Q: What does r²SCAN give for a Ga atom (with a share of the trapped electrons; neighbours O at 1.90, 1.91 and 1.96 Å; nearest metal Ga at 2.49 Å; 1.59 Å from the defect) at an O vacancy holding one H (charge -1; as H on metal; the missing O was bonded to 3 Ga; nearest metals Ga at 1.6 Å, Ga at 1.6 Å, Ga at 2.1 Å, Ga at 3.3 Å and Ga at 3.4 Å) in non-crystalline Ga₂O₃ (remark: such values missed their lab check; a learned potential made the glass; metals trap two of the electrons, and in HSE06 such forms are almost never as stable as charge +1)?
A: The ⁷¹Ga C_Q is -28.6 MHz and the quadrupolar asymmetry is 0.21.

Task: estimate the LAK on r2SCAN geometries result for a Ga atom (bonded to 5 O at 1.83 to 2.25 Å) in amorphous InGaZnO₄ with a low mass density of 4.75 g cm⁻³ (sample 7, generated by quenching, no defect introduced) (remark: such values missed their lab check; a learned potential made the glass).
Answer: ⁷¹Ga C_Q -18.6 MHz